Calculated properties

HSE06 run on V_O–N complex near the SiO₂/polar Al₀.₂₅Ga₀.₇₅N interface, Al₀.₂₅Ga₀.₇₅N(0001) metal face/a-SiO₂ interface 1, 1.0 Å into the SiO₂ (remark: one site in one model; includes a wider rearrangement of the stack; not checked against measurements) finished: reaction energy ΔE of passivation by atom exchange with N₂ molecules, for a Fermi level in the middle of the Al₀.₂₅Ga₀.₇₅N band gap (ΔE < 0 if exothermic) = 0.55 eV, passivation reaction energy (negative if exothermic) from NH₃, releasing 3/2 H₂, Fermi level at mid-gap of Al₀.₂₅Ga₀.₇₅N = 1.67 eV
HSE06 run on an O vacancy with added N near the interface of amorphous Al2O3 on ZnO(11-20), 0.5 Å into the amorphous Al2O3 from interface 1 (remark: one site in one model; a lower structure may be missing; includes a wider rearrangement of the stack; not checked against measurements) finished: reaction energy ΔE of passivation by atom exchange with N₂ molecules, for a Fermi level in the middle of the ZnO band gap (ΔE < 0 if exothermic) = 2.98 eV, passivation reaction energy (negative if exothermic) from NH₃, releasing 3/2 H₂, Fermi level at mid-gap of ZnO = 4.09 eV
HISS run on (V_O + N) near the interface of β-Ga₂O₃(-201) with overlying amorphous Al₂O₃, depth in a-Al₂O₃ = 1.1 Å, relative to interface 1 (remark: one site in one model; a lower structure may be missing; not checked against measurements) finished: passivation reaction energy (negative if exothermic) exchanging atoms with N2 molecules (Fermi level at mid-gap of β-Ga2O3) = 1.28 eV, passivation reaction energy (negative if exothermic) from NH3, releasing 3/2 H2 (Fermi level at mid-gap of β-Ga2O3) = 2.50 eV